Computed values

Task: estimate the HSE result for CaRu2Zn2B (P4/mmm).
Answer: average DOS within approximately ±0.4 eV of the Fermi level 0.456 states/eV per atom

Task: estimate the LDA result for a (110)-oriented slab of Mg3PdZn (ca. 9 Å thick, in the ordered crystal's own setting, outermost Mg sites occupied by In).
Answer: work function Φ 3.92 eV